hybrid DFT (HSE06) run on HgBr2 (Fd-3m) finished: computed smallest valence-to-conduction band separation at the same k-point = 2.81 eV [experiment: HgBr2 (Cmc21): band gap 3.5 eV (end member of Hg(BrxI1-x)2)]
hybrid DFT (HSE06) run on NaAlBiSb3 (Pnma) finished: computed smallest valence-to-conduction band separation at the same k-point = 0.65 eV
hybrid DFT (HSE06) run on hexagonal GaP (P63mc, no. 186) finished: computed smallest valence-to-conduction band separation at the same k-point = 2.42 eV, computed band gap with SOC = 2.20 eV [experiment: GaP (F-43m): smallest direct gap 2.74 eV; GaP (zincblende, F-43m): band gap 2.25 eV (indirect)]
hybrid DFT (HSE06) run on LaBi3Ge3Se3S9 (R3c) finished: computed smallest valence-to-conduction band separation at the same k-point = 2.11 eV
hybrid DFT (HSE06) run on HfTiO4 (Pca21) finished: computed smallest valence-to-conduction band separation at the same k-point = 4.28 eV, computed band gap with SOC = 4.21 eV [experiment: HfTiO4 (orthorhombic, Pbcn): optical gap 3.42 eV (nanostructure, nanocrystalline sputtered film, allowed indirect transition, optical transmission)]
hybrid DFT (HSE06) run on orthorhombic O6RuTiY (Pna21, no. 33) finished: computed smallest valence-to-conduction band separation at the same k-point = 2.38 eV
r2SCANh run on Tl2CaTe2 (R-3m) finished: computed smallest valence-to-conduction band separation at the same k-point = 1.92 eV, density ρ = 6.62 g/cc, formation energy with respect to competing phases = 17 meV/atom
hybrid DFT (HSE06) run on HfTiMoO7 (Cmcm) finished: computed smallest valence-to-conduction band separation at the same k-point = 1.64 eV
r2SCAN+U run on monoclinic Ca2FeO12Si4Zn (C2, no. 5) finished: computed smallest valence-to-conduction band separation at the same k-point = 3.03 eV
r2SCAN+U run on orthorhombic Cu2Na4O3 (Cmcm, no. 63) finished: computed smallest valence-to-conduction band separation at the same k-point = 1.96 eV
hybrid DFT (HSE06) run on ZnMnS2 (P-4m2) finished: computed smallest valence-to-conduction band separation at the same k-point = 3.56 eV
hybrid DFT (HSE06) run on tetragonal O6SnTa2 (P4, no. 75) finished: computed smallest valence-to-conduction band separation at the same k-point = 3.39 eV, computed band gap with SOC = 3.19 eV
hybrid DFT (HSE06) run on monoclinic HfO7P2 (P21/c, no. 14) finished: computed smallest valence-to-conduction band separation at the same k-point = 7.12 eV, computed band gap with SOC = 7.07 eV
hybrid DFT (HSE06) run on tetragonal PbSe4Sn (P4122, no. 91) finished: computed smallest valence-to-conduction band separation at the same k-point = 0.44 eV
hybrid DFT (HSE06) run on orthorhombic CrLu2O12Th3 (Cmmm, no. 65) finished: computed smallest valence-to-conduction band separation at the same k-point = 3.54 eV
hybrid DFT (HSE06) run on cubic O8Pt3Zn2 (P4332, no. 212) finished: computed smallest valence-to-conduction band separation at the same k-point = 2.50 eV, computed band gap with SOC = 2.57 eV, density ρ = 9.18 g/cc, formation energy with respect to competing phases = 65 meV/atom